Within r2SCAN+rVV10, La6Sb2Te3S (C2/m) is found to have a n(Sb 5p) per atom summed over filled states of 3.7, a Sb 5p-band center vs. E_F (occupied states) of -2.47 eV, a n(Te 5s) per atom summed over filled states of 1.6, a Te 5s-band center vs. E_F (occupied states) of -12.03 eV, a n(Te 5p) per atom summed over filled states of 4.4 and a Te 5p-band center vs. E_F (occupied states) of -3.76 eV. Within DFT-r2SCAN, Cu2InF8 (C2/m) is found to have a n(Cu 3d) per atom summed over filled states of 8.9, a Cu 3d-band center vs. E_F (occupied states) of -3.16 eV, a n(In 5s) per atom summed over filled states of 0.4, an In 5s-band center vs. E_F (occupied states) of -6.04 eV, a n(In 5p) per atom summed over filled states of 0.5 and an In 5p-band center vs. E_F (occupied states) of -4.22 eV. Within DFT-r2SCAN, La2NiGe3 (Fmmm) is found to have a n(La 5d) per atom summed over filled states of 2.1, a La 5d-band center vs. E_F (occupied states) of -2.30 eV, a n(La 4f) per atom summed over filled states of 0.2, a La 4f-band center vs. E_F (occupied states) of -1.71 eV, a n(Ni 3d) per atom summed over filled states of 8.9 and a Ni 3d-band center vs. E_F (occupied states) of -1.79 eV. Y4GePSe2 (P2/m) was studied in DFT-r2SCAN, where its n(Y 4d) per atom summed over filled states equals 2.0, its n(Ge 4s) per atom summed over filled states equals 1.3, its Ge 4s-band center vs. E_F (occupied states) equals -8.43 eV, its n(Ge 4p) per atom summed over filled states equals 3.3, its Ge 4p-band center vs. E_F (occupied states) equals -1.91 eV and its n(P 3p) per atom summed over filled states equals 4.0. Within r2SCAN+rVV10, Cs4Ru2OCl10 (Pbca) is found to have a n(Cl 3p) per atom summed over filled states of 5.5 and an occupied Cl 3p band center relative to the valence band maximum of -2.22 eV. Ag2PbMnF8 (P2/m) was studied in r2SCAN+U, where its n(Mn 3d) per atom summed over filled states equals 4.6, its occupied Mn 3d band center relative to the valence band maximum equals -5.59 eV, its n(F 2p) per atom summed over filled states equals 5.6 and its occupied F 2p band center relative to the valence band maximum equals -4.29 eV. Within DFT-r2SCAN, Mg2MnNi3 (P6_3/mmc) is found to have a n(Mn 3d) per atom summed over filled states of 5.8, a Mn 3d-band center vs. E_F (occupied states) of -2.76 eV, a n(Ni 3d) per atom summed over filled states of 9.0 and a Ni 3d-band center vs. E_F (occupied states) of -1.84 eV. Within r2SCAN+U, MgCoF5 (Immm) is found to have a n(Co 3d) per atom summed over filled states of 6.6, an occupied Co 3d band center relative to the valence band maximum of -4.13 eV, a n(F 2p) per atom summed over filled states of 5.7 and an occupied F 2p band center relative to the valence band maximum of -2.14 eV. LaRuGeF (P4/nmm) was studied in DFT-r2SCAN, where its n(La 5d) per atom summed over filled states equals 1.5, its La 5d-band center vs. E_F (occupied states) equals -3.89 eV, its n(La 4f) per atom summed over filled states equals 0.2, its La 4f-band center vs. E_F (occupied states) equals -2.53 eV, its n(Ru 4d) per atom summed over filled states equals 7.5 and its Ru 4d-band center vs. E_F (occupied states) equals -2.20 eV. CuAsTeO6 (P-31c) was studied in r2SCAN+U, where its n(Te 5s) per atom summed over filled states equals 0.8, its Te 5s-band center vs. E_F (occupied states) equals -12.20 eV, its n(Te 5p) per atom summed over filled states equals 1.3, its Te 5p-band center vs. E_F (occupied states) equals -7.82 eV, its n(O 2p) per atom summed over filled states equals 4.8 and its O 2p-band center vs. E_F (occupied states) equals -5.04 eV. Within DFT-r2SCAN, Sr6Pt2N (P2_1/c) is found to have a n(Pt 5d) per atom summed over filled states of 9.6, a Pt 5d-band center vs. E_F (occupied states) of -2.67 eV, a n(N 2p) per atom summed over filled states of 4.9 and a N 2p-band center vs. E_F (occupied states) of -1.96 eV. In2SiF6 (P-3m1) was studied in DFT-r2SCAN, where its n(In 5s) per atom summed over filled states equals 1.8, its occupied In 5s band center relative to the valence band maximum equals -0.82 eV, its n(In 5p) per atom summed over filled states equals 0.4, its occupied In 5p band center relative to the valence band maximum equals -3.88 eV, its n(Si 3p) per atom summed over filled states equals 0.7 and its occupied Si 3p band center relative to the valence band maximum equals -6.22 eV.